ZnEt2 adsorbed on bare anatase TiO2(001) (coverage 0.78 per nm², reacted: split into ZnC2H5 (on O and Ti) and C2H5 (on Ti), 1 Zn-C bond opened) was studied in RPBE-D3//r²SCAN+rVV10 (remark: not checked against measurements; the real surface's reconstruction is left out; the surface is metastable, as it has a lower form; other products may be lower), where its ΔE_ads, reactive, from the gas phase (exothermic < 0) equals -1.49 eV.
TaCl5 on clean Ti(0001) (coverage 0.84 per nm², reacted: split into TaCl3 (on Ti) and 2 × Cl (on Ti), 2 Ta-Cl bonds opened) was studied in r²SCAN+rVV10 (remark: this method missed its lab check; the slab's magnetism is unchecked; the slab's magnetism is probably much exaggerated; other products may be lower), where its ΔE_ads, reactive, from the gas phase (exothermic < 0) equals -7.28 eV.
HBr adsorbed on bare β-Si3N4(10-10) (coverage 0.76 per nm², reacted: split into Br (on Si) and H (on N), 1 Br-H bond opened) was studied in r²SCAN+rVV10 (remark: not checked against measurements; other products may be lower), where its ΔE_ads, reactive, from the gas phase (exothermic < 0) equals -4.21 eV.
Within vdW-DF2, TMI on a clean Ni(100) surface (coverage 1.04 per nm², reacted: split into InCH3 (on Ni) and 2 × CH3 (on Ni), 2 In-C bonds opened) (remark: the same calculation in r2SCAN+rVV10 missed its lab check; other products may be lower) is found to have a ΔE_ads, reactive, from the gas phase (exothermic < 0) of -1.72 eV.
Within HSE06-D3//r²SCAN+rVV10, EtSH adsorbed on bare monoclinic ZrO2(001) (coverage 0.93 per nm², reacted: split into C2H5S (on Zr) and H (on O), 1 S-H bond opened) (remark: not checked against measurements; the surface is metastable, as it has a lower form; other products may be lower) is found to have a ΔE_ads, reactive, from the gas phase (exothermic < 0) of -2.21 eV.
SiMe2Cl2 adsorbed on bare monoclinic HfO2(-111) (coverage 0.76 per nm², reacted: split into SiC2H6Cl (on Hf and O) and Cl (on Hf), 1 Si-Cl bond opened) was studied in rev-vdW-DF2//r²SCAN+rVV10 (remark: not checked against measurements; other products may be lower), where its ΔE_ads, reactive, from the gas phase (exothermic < 0) equals -2.41 eV.
Cl2 adsorbed on the clean p(2×2) Si0.5Ge0.5(100) surface with buckled dimers (coverage 0.82 per nm², reacted: split into 2 × Cl (on Si), 1 Cl-Cl bond opened) was studied in HSE06-D3//r²SCAN+rVV10 (remark: the same calculation in r2SCAN+rVV10 missed its lab check; one random arrangement of the alloy), where its ΔE_ads, reactive, from the gas phase (exothermic < 0) equals -5.09 eV.
InMe3 adsorbed on Ge(111), with one H on each top Ge atom (coverage 0.80 per nm², reacted: split into InC2H6 (on Ge) and CH4 (with H from the surface, unbound), 1 In-C bond opened) was studied in RPBE-D3//r²SCAN+rVV10 (remark: not checked against measurements; other products may be lower), where its ΔE_ads, reactive, from the gas phase (exothermic < 0) equals -1.63 eV.
Within rev-vdW-DF2//r²SCAN+rVV10, MoO2Cl2-adsorbed slab of hydroxylated tetragonal SrTiO3(001), SrO-ended, with 3.3/nm² OH bridging pairs of Sr and 3.3/nm² lattice OH (coverage 0.83 per nm², reacted: split into MoO2Cl (on O and Sr) and Cl (on Sr), 1 Mo-Cl bond opened) (remark: not checked against measurements; the real surface's reconstruction is left out; the surface is metastable, as it has a lower form; other products may be lower) is found to have a ΔE_ads, reactive, from the gas phase (exothermic < 0) of -3.03 eV.
CO2 adsorbed on bare θ-TaN(0001), ending in Ta (coverage 1.12 per nm², reacted: split into O (on Ta) and CO (on Ta), 1 C-O bond opened) was studied in vdW-DF2 (remark: the same calculation in r2SCAN+rVV10 missed its lab check; the surface is metastable, as it has a lower form; other products may be lower), where its ΔE_ads, reactive, from the gas phase (exothermic < 0) equals -4.74 eV.
Within ωB97M-V//r²SCAN+rVV10, O3 on a GaAs(100)-(2×2) surface terminated by As-S heterodimers (coverage 0.78 per nm², reacted: split into 3 × O (on As and Ga), 2 O-O bonds opened) (remark: not checked against measurements; other products may be lower) is found to have a ΔE_ads, reactive, from the gas phase (exothermic < 0) of -8.22 eV.
acetone adsorbed on Si(111), with one H on each top Si atom (coverage 0.87 per nm², reacted: C3H7O (with H from the surface, on Si)) was studied in rev-vdW-DF2//r²SCAN+rVV10 (remark: not checked against measurements; other products may be lower), where its ΔE_ads, reactive, from the gas phase (exothermic < 0) equals -1.56 eV.
SiMe3(NMe2) adsorbed on bare tetragonal W2N(001), of the β-Mo2N type (coverage 0.68 per nm², reacted: split into SiC4H12N (on W) and CH3 (on W), 1 Si-C bond opened) was studied in vdW-DF2 (remark: the same calculation in r2SCAN+rVV10 missed its lab check; the surface is metastable, as it has a lower form; other products may be lower), where its ΔE_ads, reactive, from the gas phase (exothermic < 0) equals -1.94 eV.
ZnEt2 adsorbed on bare amorphous Al2O3 (coverage 0.90 per nm², reacted: split into ZnC2H5 (on O) and C2H5 (on Al), 1 Zn-C bond opened) was studied in RPBE-D3//r²SCAN+rVV10 (remark: not checked against measurements; one small patch, and a learned potential made the glass; other products may be lower), where its ΔE_ads, reactive, from the gas phase (exothermic < 0) equals -1.60 eV.
InMe3 adsorbed on GaN(0001), with three F for every four top Ga atoms (coverage 0.95 per nm², reacted: split into InC2H6 (on F and Ga) and CH3 (on Ga), 1 In-C bond opened) was studied in r²SCAN+rVV10 (remark: not checked against measurements; the slab has an unscreened polarization field), where its ΔE_ads, reactive, from the gas phase (exothermic < 0) equals -3.82 eV.
Within r²SCAN+rVV10, atomic N adsorbed on α-quartz SiO2(0001) with 9.7 F per nm² (coverage 0.70 per nm², reacted: NO (with O from the surface, on Si)) (remark: not checked against measurements; other products may be lower) is found to have a ΔE_ads, reactive, from the gas phase (exothermic < 0) of -0.56 eV.
Within r²SCAN+rVV10, GaEt3 adsorbed on fluorinated bixbyite In2O3(111), with 3.4 bridging F per nm² (coverage 0.56 per nm², reacted: split into GaC4H10 (on F and O) and C2H5 (on O), 1 Ga-C bond opened) (remark: not checked against measurements; electrons probably enter the slab's conduction band, so it's sensitive to the cell and method; other products may be lower) is found to have a ΔE_ads, reactive, from the gas phase (exothermic < 0) of -2.15 eV.
Si2Cl6 on the bare (10-10) surface of wurtzite ZnO (coverage 0.75 per nm², reacted: split into Si2Cl5 (on O and Zn) and Cl (on Zn), 1 Si-Cl bond opened) was studied in RPBE-D3//r²SCAN+rVV10 (remark: not checked against measurements; other products may be lower), where its ΔE_ads, reactive, from the gas phase (exothermic < 0) equals -3.35 eV.
NF3 on a (2×1)-O overlayer at threefold hollows on W(110), θ_O = 1/2 ML (coverage 0.88 per nm², reacted: split into N (on W) and 3 × F (on W), 3 F-N bonds opened) was studied in r²SCAN+rVV10 (remark: not checked against measurements; other products may be lower), where its ΔE_ads, reactive, from the gas phase (exothermic < 0) equals -10.64 eV.
Within r²SCAN+rVV10, HNMe2 adsorbed on zinc-blende ZnS(110), with one H2S for each top Zn, a third of them split into SH and H (coverage 0.82 per nm², reacted: C2H8N (with H from the surface, unbound)) (remark: not checked against measurements; the surface is metastable, as it has a lower form; other products may be lower) is found to have a ΔE_ads, reactive, from the gas phase (exothermic < 0) of -1.27 eV.
Within HSE06-D3//r²SCAN+rVV10, O2 adsorbed on a free monolayer of MoSe2 (coverage 0.66 per nm², reacted: split into O (on Mo) and SeO (with Se from the surface, unbound), 1 O-O bond opened) (remark: not checked against measurements; other products may be lower) is found to have a ΔE_ads, reactive, from the gas phase (exothermic < 0) of -0.49 eV.